First-principles data

Crystal & Space group & Functional & Interband contribution to ε2 at 0.5 eV & Interband contribution to ε2 at 0.75 eV & Interband contribution to ε2 at 1 eV & Interband contribution to ε2 at 1.25 eV & Interband contribution to ε2 at 1.5 eV & Interband contribution to ε2 at 2 eV \\
\hline
NiPt2Se6 & C2/m & r2SCAN+rVV10 & 4.5 & 9.0 & 12 & 17 & 18 & 18 \\
rhombohedral BaAu4Ga2Al intermetallic & R-3m, No. 166 & DFT (r2SCAN) & 48 & 56 & 42 & 31 & 26 & 21 \\